First-principles data

Within PBEsol on HSE06 geometries, the Al_Si-Fe_i associate in Si (charge 0, spin 3/2, about Cs symmetry, nucleus: Si with 4 Si at 2.32 to 2.39 Å and 1 Fe at 2.50 Å, 2.5 Å from the atom with the most spin) is found to have a net spin within the atom's Voronoi cell of 0.044 electrons.
Within r2SCAN on HSE06 geometries, the V_O-V_O associate in polar orthorhombic HfO2 [Pca2_1] (charge +1, spin 1/2, on the O site with 3 Hf at a mean 2.10 Å and the O site with 4 Hf at a mean 2.18 Å, about C1 symmetry, nucleus: Hf with 5 O at 2.03 to 2.22 Å, 3.85 Å from the atom with the most spin) (remark: the electron may be partly the host's own) is found to have a net spin within the atom's Voronoi cell of 0.143 electrons.
The Al_Si-V_C associate in 4H-SiC (4H polytype, charge 0, spin 1/2, on the hexagonal site of C and the quasi-cubic site of Si, about Cs symmetry, nucleus: Si with 3 C at 1.87 to 1.90 Å, 3.22 Å from the atom with the most spin, mean of 2 alike) was studied in r2SCAN on HSE06 geometries, where its net spin within the atom's Voronoi cell equals 0.103 electrons.